DFT results

Q: What does DFT-HSE06 give for the (10-10) surface of NbMoSi in P-62m (11.9 Å film) (remark: doubtful: it includes the strain energy of another functional's geometry)?
A: The surface formation energy is 3.0 J/m².

Q: What does DFT-r2SCAN give for the (100) surface plane of ordered Cd₀.₆Zn₀.₄Te in I4̄m2 (6.7 Å thick film)?
A: The surface formation energy is 0.3 J/m².

Q: What does DFT-HSE06 give for the (100) surface plane of BaIrRhP₂ in I4̄m2 (5.9 Å thick film) (remark: doubtful: it includes the strain energy of another functional's geometry)?
A: The surface formation energy is 1.1 J/m².

Q: What does DFT-PBEsol give for the (112̄0) surface plane of Ti₂GaC in R3̄m (7.6 Å thick film)?
A: The surface formation energy is 2.6 J/m².

Task: estimate the r2SCAN+D3(BJ)-ATM result for the (110) surface plane of Y₃Cu₂Al in P4/mmm (4.9 Å thick film).
Answer: surface formation energy 1.3 J/m²

Task: estimate the WC result for the (110) surface plane of Y₂RuNi in Fm3̄m (9.5 Å thick film) (remark: doubtful: it includes the strain energy of another functional's geometry).
Answer: surface formation energy 1.5 J/m²

Task: estimate the DFT-r2SCAN result for the (100) surface plane of Rh₃Sn in I4/mmm (7.9 Å thick film).
Answer: surface formation energy 1.8 J/m²

Q: What does DFT-PBEsol give for the (001) surface of RbAuBr4 in P21/c (13.1 Å film)?
A: The surface formation energy is 0.1 J/m².

Task: estimate the DFT-PBEsol result for the (010) surface plane of Ba₂CN₂I₂ in C2/m (7.1 Å thick film).
Answer: surface formation energy 0.3 J/m²

Task: estimate the DFT-r2SCAN result for the (100) surface plane of Fe₃Ni₂ in Pmna (8.0 Å thick film) (remark: doubtful: it includes the strain energy of another functional's geometry).
Answer: surface formation energy 2.3 J/m²

Q: What does HSE03 give for the (101) surface plane of CaCu₄Zn₄ in I4/m (11.4 Å thick film) (remark: doubtful: it includes the strain energy of another functional's geometry)?
A: The surface formation energy is 1.1 J/m².

Q: What does r2SCAN+SOC give for the (001) surface plane of Pd₄As in P4̄2₁c (11.3 Å thick film) (remark: doubtful: it includes the strain energy of another functional's geometry)?
A: The surface formation energy is 1.5 J/m².

Q: What does DFT-r2SCAN give for the (110) surface plane of La₃AuS₆ in P1̄ (7.1 Å thick film)?
A: The surface formation energy is 0.6 J/m².

Q: What does TM give for the (010) surface plane of FrLi₂As in Pmmn (7.0 Å thick film) (remark: doubtful: it includes the strain energy of another functional's geometry)?
A: The surface formation energy is 0.4 J/m².

Q: What does DFT-r2SCAN give for the (010) surface plane of BaCu₂Al in Pmmn (13.9 Å thick film)?
A: The surface formation energy is 0.9 J/m².

Q: What does HSE03 give for the (010) surface plane of sodium ozonide in Imm2 (10.8 Å thick film) (remark: doubtful: it includes the strain energy of another functional's geometry)?
A: The surface formation energy is 0.5 J/m².

Task: estimate the HSEsol result for the (110) surface plane of HfIrCoIn in F4̄3m (6.7 Å thick film) (remark: doubtful: it includes the strain energy of another functional's geometry).
Answer: surface formation energy 2.2 J/m²

Q: What does MACE-MPA-0 (machine-learned potential) give for the (101) surface plane of PdIn₄ in P4/nbm (8.5 Å thick film)?
A: The surface formation energy is 0.5 J/m².

Task: estimate the r2SCAN+SOC result for the (101) surface plane of Mg₂Pd in I4/mcm (6.3 Å thick film) (remark: doubtful: it includes the strain energy of another functional's geometry).
Answer: surface formation energy 1.1 J/m²

Q: What does DFT-r2SCAN give for the (10-10) surface of Y2MnGa3 in P63/mmc (9.5 Å film)?
A: The surface formation energy is 1.1 J/m².

Task: estimate the DFT-PBEsol result for the (100) surface plane of CsNa₂CuS₂ in I4/mmm (9.9 Å thick film).
Answer: surface formation energy 0.3 J/m²

Task: estimate the r2SCAN+D3(BJ) result for the (11-20) surface of BaIrSbO6 in P312 (10.6 Å film) (remark: doubtful: it includes the strain energy of another functional's geometry).
Answer: surface formation energy 1.1 J/m²

Task: estimate the SevenNet-l3i5 (machine-learned potential) result for the (110) surface plane of Heusler ErPd₂Sn (7.1 Å thick film).
Answer: surface formation energy 0.8 J/m²

Q: What does WC give for the (010) surface plane of Cd₂ZnSeTe₂ in Cmc2₁ (7.6 Å thick film) (remark: doubtful: it includes the strain energy of another functional's geometry)?
A: The surface formation energy is 0.3 J/m².

Q: What does WC give for the (001) surface plane of La₂NiAu₂ in C2/m (10.5 Å thick film) (remark: doubtful: it includes the strain energy of another functional's geometry)?
A: The surface formation energy is 1.1 J/m².

Q: What does DFT-HSE06 give for the (100) surface plane of ordered Cd₀.₈Hg₀.₂O in C2/m (9.6 Å thick film) (remark: doubtful: it includes the strain energy of another functional's geometry)?
A: The surface formation energy is 1.5 J/m².

Task: estimate the r2SCAN+D3(BJ)-ATM result for the (112̄0) surface plane of Ti₃InS₆ in R3̄ (5.8 Å thick film).
Answer: surface formation energy 0.5 J/m²

Q: What does DFT-PBEsol give for the (101̄0) surface plane of MAX-phase Mo₂GaC (13.1 Å thick film)?
A: The surface formation energy is 2.9 J/m².

Task: estimate the DFT-PBEsol result for the (100) surface plane of YVGe in P4/nmm (9.6 Å thick film).
Answer: surface formation energy 1.8 J/m²

Q: What does DFT-HSE06 give for the (001) surface plane of thallium astatide in Fm3̄m (3.5 Å thick film)?
A: The surface formation energy is 0.1 J/m².

Q: What does DFT (LDA) give for the (010) surface plane of Sr₂Ir₂CuSi₃ in Amm2 (8.4 Å thick film) (remark: doubtful: it includes the strain energy of another functional's geometry)?
A: The surface formation energy is 1.6 J/m².

Task: estimate the DFT-PBEsol result for the (110) surface plane of ThNiSi in I4₁md (10.0 Å thick film).
Answer: surface formation energy 1.7 J/m²